Co4Ni3Sn7 [P6/mmm], (0001) surface plane by r²SCAN => H adsorption energy (r2SCAN) -0.64 eV, S adsorption energy (r2SCAN) -1.31 eV, r2SCAN-calculated ΔΔE_ads(H − S) 0.68 eV
Zr2N2Se [Immm] by HSE06 => calculated bandgap 2.5 eV
Na3Sr2NbO6 [Fddd] by r²SCAN => E_f -2.6 eV atom⁻¹
Rb5Ce2GdS8 [C2/m] by r2SCAN+rVV10 => bulk elastic modulus 38 GPa
InAsS4 [I-4] by derived from HSE06, and from the study of self-trapping (r2SCAN+rVV10, with the carrier's self-interaction removed), with any spin-orbit correction => calculated energy gap, corrected for any spin-orbit coupling, minus the depth of the self-trapped hole (STH) state measured from the VBM 2.41 eV
Ba3Sr3In2Ir2O12 [R32] by r²SCAN => calculated bandgap 1.7 eV
Ti7O9 [C2/m] by r2SCAN+U => modulus of rigidity 92 GPa, modulus of elasticity 232 GPa
Fe2CoGe [F-43m] by r²SCAN => modulus of rigidity 76 GPa, modulus of elasticity 201 GPa
Cu21Mn3Si3O12(PO4)5 [P1] by HSE06 => calculated bandgap 1.8 eV
KNbO3 [P4mm] by HSE06 => calculated smallest direct band-gap energy Eg,dir 3.83 eV
Sr3Sc2Te2O12 [R-3], (10-11) surface plane by r²SCAN (remark: may be polar) => E_surf 1.4 J/m2
Sc8ThGe2S8 [Cmcm], interstitial He atom (He_{i}) by r²SCAN => He binding energy (one added atom) -1.51 eV, effective volume of one added helium atom 7.1 Å³, net cell magnetic moment change ΔM for one added He atom 0.00 μ_B